First-principles data

compound	space group	case	theory	result
(0001) Co2AlSi2 surface	P-3m1, trigonal	13.9 Å thick	PBE	electron work function 4.96 eV
Hf3Co2Si3	Cmcm, orthorhombic	-	r²SCAN	a 3.800 Å; cell parameter along the b axis 9.900 Å; cell length c 12.71 Å; calculated density 10.24 g cm⁻³; mean nearest-neighbour distance 2.433 Å; average nearest-neighbor distance around Co (CN = 4) 2.302 Å
PtCu5	Cmmm	neutral Pt vacancy, 36-atom cell	r²SCAN	mean density of states in a window of roughly ±0.4 eV centred on EF 0.320 states/eV per atom
MoSeTe	P-3m1, trigonal	2D sheet, 4 monolayers	LDA	calculated energy band gap 0.37 eV